r²SCAN molecular dynamics run on amorphous HfO2 with 6.7 OH per nm², recoil ejection of H from the surface, kick along the outward normal to the H atom, which has 1 H-O bond to the surface and is outermost, 1.19 nm² cell at 0 K, one trajectory after a recoil of 6.176 eV (remark: a learned potential made the glass) finished: greatest force pulling the H back = 5.39 eV/Å, rise of the H at the greatest force = 0.70 Å, angle of its flight from the normal (as the H comes clear) = 75 degrees, kinetic energy of its lateral motion (as the H comes clear) = 0.66 eV, kinetic energy of the slab (as the H comes clear) = 0.08 eV, largest displacement in the slab (as the H comes clear) = 0.28 Å
PBEsol ΔSCF on r²SCAN+rVV10 geometries run on α-cristobalite SiO2(101) with 4.9 single silanols per nm², surface O atom (bonded to H and Si, and to Al of the adsorbate; level with the adsorbate-free surface's top heavy atom) beside the adsorbed product of the step O-AlEt2* → O-Al(CH2CH2)* + C2H6 (earlier: AlEt3 monomer binds at O-H and loses Et as C2H6), coverage 0.61 per nm² (remark: its lab check passed, but had no case like this; the product may have lower forms) finished: core-level O 1s binding energy (from the vacuum level of the adsorbate-free surface, calibrated to one measured line) = 540.21 eV, core-level O 1s binding-energy shift (relative to the substrate's own line) = 2.26 eV